DFT results

| formula | symmetry | system | method | result |
|---|---|---|---|---|
| Ta3Nb4 | I4/mmm | - | PBEsol | lowest zone-center optical phonon frequency (negative if imaginary) 39.32 cm^-1 |
| cadmium gallium oxide | No. 111 | +2.4% biaxial strain in the (001) plane, other dimensions held | PBEsol | lowest zone-center optical phonon frequency (negative if imaginary) 89.69 cm^-1; average ε_∞ 4.077; orientationally averaged refractive index in the long-wavelength limit 2.019 |
| niobium disilicide | No. 63 | - | MACE-MPA-0 (machine-learned potential) | lowest zone-center optical phonon frequency (negative if imaginary) 79.55 cm^-1 |
| FeCa4 | No. 221 | on the lattice of Ca4Pt | r2SCAN | lowest zone-center optical phonon frequency (negative if imaginary) 54.06 cm^-1 |